Calculated properties

compound	symmetry	system	theory	binding energy (positive if they attract) (Al_Zr(-1) + Ga_Hf(-1) → Al_Zr–Ga_Hf(-2)) [eV]
HfZrO4	Pc	Al on Zr's site next to Ga on Hf's site, an ordered alloy	HSE06	0.14